When Cr6GaSi in Pm-3 is calculated with r²SCAN, the bulk modulus B_0 is 94 GPa. We ran r2SCAN+rVV10 on C28H22Ag2Cl2O8 in P-1 and found that its bulk modulus B_0 is 16 GPa. We ran r²SCAN on CaPd2Ge in Cmcm and found that its bulk modulus B_0 is 74 GPa. When ordered Ba₀.₅Sr₀.₅Pd₂Si in P6̄m2, No. 187 is calculated with r²SCAN, the bulk modulus B_0 is 74 GPa. When the yttrium cobalt ruthenium boride YCoRuB₂ in I4̄m2, No. 119 is calculated with r²SCAN, the bulk modulus B_0 is 134 GPa. When the V-Co-Pd compound VCoPd₆ in P4/mmm, No. 123 is calculated with r²SCAN, the bulk modulus B_0 is 183 GPa. We ran r²SCAN on the calcium copper indium germanide Ca₃CuIn₃Ge₂ in P6̄2m, No. 189 and found that its bulk modulus B_0 is 57 GPa. When the indium hafnium sulfide InHf₄S₈ in R3̄m, No. 166 is calculated with r2SCAN+rVV10, the bulk modulus B_0 is 26 GPa.